First-principles data

Calculations on Fe$_3$MnNi$_2$Pt$_2$ (Pmmm, orthorhombic) with PBEsol yield a lattice constant a of 3.558 Å, a lattice constant b of 3.715 Å and a lattice constant c of 7.482 Å. With LDA, we obtain for a neutral gallium monovacancy (next to 1 N and 3 P) in AlGaNP (P3m1, trigonal) (-1% biaxial strain in the (0001) plane of the ordered structure, 32-atom supercell, referenced to the pure elements) (remark: doubtful) a formation energy of -0.03 eV. Calculations on a freestanding sheet of ordered InSe$_{0.5}$S$_{0.5}$ (P6$_3$mc, hexagonal) (3L) with PBEsol+D3(BJ) (remark: doubtful) yield an electron affinity of 5.11 eV. Calculations on substitutional carbon on the nitrogen site in HLi$_4$N (I4$_1$/a, tetragonal) (substituted fraction x = 1/10) with PBEsol+D3 yield a net spin moment of the cell of 1 μB and a largest spin moment on one atom of 0.570 μB. With PBEsol, we obtain for the (100) surface of Cu2Zn (I4/mmm) (3.9 Å film) a density of states within about 0.2 eV of the Fermi level of 0.356 states/eV per atom. Calculations on substitutional zinc on the cobalt site in Co$_2$NiSi$_6$ (P$\bar{3}$m1, trigonal) (substituted fraction x = 1/8) with MACE-MPA-0 (machine-learned potential) yield a substitution energy of 3.43 eV. Calculations on a neutral oxygen self-interstitial in CaIn$_2$O$_4$ (Fd$\bar{3}$m, cubic) (supercell of 28 atoms) with PBEsol yield a largest shift of a host atom of 0.701 Å. Calculations on substitutional copper on the zinc site in CdMg$_3$O$_6$Zn$_2$ (P31m, trigonal) (substituted fraction x = 1/6) with PBEsol yield a net spin moment of the cell of 1 μB and a largest spin moment on one atom of 0.568 μB. Calculations on Zn5SeTe4 (I-4) with HSE06@PBE yield a calculated smallest direct gap of 2.155 eV. With PBE, we obtain for a (001)-oriented surface of gamma-AlLiO$_2$ (4.7 Å thick film) a calculated band gap of 3.50 eV. With PBE, we obtain for a (11$\bar{2}$0)-oriented surface of InN$_4$ScY$_2$ (R$\bar{3}$m, rhombohedral) (8.5 Å thick film) a mean distance to the nearest neighbour of 2.233 Å, a distance between the film's outermost nuclei of 6.755 Å and a shortest distance between two atoms of 2.144 Å. Calculations on a (111)-oriented slab of GeMg$_2$ (t ≈ 11 Å, outermost Mg atoms replaced with Be) with rSCAN yield an ionization potential of 5.13 eV.